Computed values

| Crystal | Symmetry | System | Theory | Remark | Result |
|---|---|---|---|---|---|
| orthorhombic TaMnIr$_{2}$ | Pmmm, #47 | (001) biaxial strain, ε = +0.75% | DFT (PBEsol) | not the ground state | electronic DOS in a window of about ±0.4 eV centered on the Fermi energy 0.830 states/eV per atom; max. atomic spin moment m$_{s}$ 2.030 μB; strain energy E$_{s}$ 2.201 meV/atom; mean in-plane stress (negative in compression) 3.411 GPa |
| trigonal Ti$_{2}$Pt$_{3}$S$_{3}$Se$_{7}$ | P3m1, #156 | +5.4% [11$\bar{2}$0]/[1$\bar{1}$00] shear strain | HSE06+D3(BJ) | - | electronic DOS in a window of about ±0.4 eV centered on the Fermi energy 0.108 states/eV per atom |
| tetragonal HgInGa$_{4}$S$_{8}$ | P$\bar{4}$2m, #111 | in the HgInGa$_{4}$Se$_{8}$ lattice | BEEF-vdW | - | electronic DOS in a window of about ±0.4 eV centered on the Fermi energy 0.244 states/eV per atom |
| trigonal ordered MoVS$_{0.5}$Te$_{3.5}$ | P3m1, #156 | under uniaxial strain of +0.5% in the [0001] direction | r2SCAN+D3(BJ) | - | electronic DOS in a window of about ±0.4 eV centered on the Fermi energy 0.319 states/eV per atom; spin polarization around the Fermi energy 19.70 %; max. atomic spin moment m$_{s}$ 1.197 μB |